Computed values

HNMe2 adsorbed on TiN(111), with a full layer of F in the places of the next N, coverage 1.08 per nm², intact by r²SCAN+rVV10 (remark: an idealized termination) => shortest non-bonded adsorbate N to surface Ti distance 3.29 angstrom